Calculated properties

[r2SCAN] Ti3GaN4 [Pm-3m]: density of states within about 0.4 eV of the Fermi energy = 0.438 states/eV per atom, polycrystalline shear modulus in the Voigt-Reuss-Hill approximation = 145.7 GPa, VRH Young's modulus = 369.4 GPa, maximum zone-centre vibrational frequency of the computational cell = 549.6 1/cm, ΔH_mix relative to GaN (Fm3̄m) and TiN (Fm3̄m) = 120.5 meV per atom, Poisson's ratio (Hill) = 0.268
[r2SCAN] AlGaHgS₃Se [P1], (010) plane strained biaxially by -1%: average volume per atom = 23.4 Å³ per atom
[HSE06] MnOsAl [P4/nmm], +2% uniaxial strain along [100]: calculated energy gap = 0.00 eV
[SOGGA] SrTiF6 [R-3m], -2.25% biaxial strain in the (0001) plane (remark: without LO-TO splitting): maximum zone-center phonon frequency (no LO-TO splitting) = 635 1/cm
[r2SCAN] Rh₃ScB₂ [P6/mmm], sheared by +4.5% between the [0001] and [11̄00] axes: density of states within about 0.2 eV of the Fermi energy = 0.390 states/eV per atom, ΔE vs. the undeformed cell = 8.944 meV per atom, shear stress τ = 5.049 GPa
[SCAN] InIrZrMg [F4̄3m]: electron band mass = 1.05 mₑ
[MACE-MPA-0 (machine-learned potential)] Pt₄Ru₂Sc₅Zr [I4/mmm]: bulk modulus B_0 = 140 GPa
[PET-OMat-S (machine-learned potential)] Li₂SrSiTe₄ [I222] (remark: without LO-TO splitting): maximum zone-center phonon frequency (no LO-TO splitting) = 346 1/cm
[MVS] Ba2MgCdZn2Se6 [C2/m], +1.6% biaxial strain in the (010) plane, other dimensions held: calculated energy gap = 2.80 eV
[r2SCAN] Ru₂VSi [Fm3̄m], at 5 gigapascals (remark: not the ground state): density of states within about 0.2 eV of the Fermi energy = 0.536 states/eV per atom, avg. Fermi velocity v_F = 2.185 10⁵ m/s, near-E_F spin polarization = 99.11 %, maximum spin magnetic moment on a single atom = 1.023 μB
[HSE06] HfYNO₂ [I2₁2₁2₁]: heat of formation = -3.01 eV/atom
[SCAN] Al₃MnTiZrHf [P3m1] (remark: doubtful): density of states within about 0.4 eV of the Fermi energy = 0.547 states/eV per atom, near-E_F spin polarization = 27.01 %, maximum spin magnetic moment on a single atom = 3.331 μB
[r2SCAN] CuSrSi [I4₁md]: average volume per atom = 22.2 Å³ per atom
[LDA] aluminium orthovanadate [F4̄3m], (001) plane strained biaxially by +2%: lowest optical phonon frequency at Γ (imaginary shown as negative) = 18.40 1/cm
[PET-OMAD-S (machine-learned potential)] MoV₂Si [P4₂/mmc]: lowest optical phonon frequency at Γ (imaginary shown as negative) = 187.0 1/cm
[PBEsol] WTaN₂ [Cmc2₁]: bulk modulus B_0 = 384 GPa
[HISS] 8H-ZnS [P63mc], -1.2% biaxial strain in the (10-10) plane: lowest optical phonon frequency at Γ (imaginary shown as negative) = 34.50 1/cm
[r2SCAN] Au₃RhMn₄ [I4/mmm] (remark: not the ground state; doubtful: it relaxed to a cell whose proportions differ from the given one's by over 8%): C13 = 131.9 GPa, C33 = 146.8 GPa, C44 = 79.34 GPa, maximum spin magnetic moment on a single atom = 4.250 μB, Poisson's ratio (Hill) = 0.382, polycrystalline longitudinal elastic wave velocity v_l = 3.854 km s⁻¹
[r2SCAN-L] CdPb₆Se₇ [I4/mmm]: harmonic mean of the directional hole effective masses = 0.240 mₑ
[HSE06] Cd₄SSeTe₂ [P4̄2m], sheared by +6.75% between the [001] and [100] axes (remark: without LO-TO splitting): maximum zone-center phonon frequency (no LO-TO splitting) = 238 1/cm
[PET-OMAD-S (machine-learned potential)] PdAuZn [I4mm]: average volume per atom = 14.8 Å³ per atom
[LDA] Ir₄ScY₃ [P4/mmm]: density of states within about 0.2 eV of the Fermi energy = 0.344 states/eV per atom
[MS2] CuNiCaSi₂ [I4̄m2]: density of states within about 0.2 eV of the Fermi energy = 0.484 states/eV per atom
[vdW-DF-cx] AlGaHgTeSe₃ [P1]: calculated energy gap = 1.07 eV